Calculated properties

1. ammonium chloride phase III: optB86b-vdW elastic stiffness c33 47.8 GPa, elastic stiffness c44 15.2 GPa, elastic stiffness c66 15.2 GPa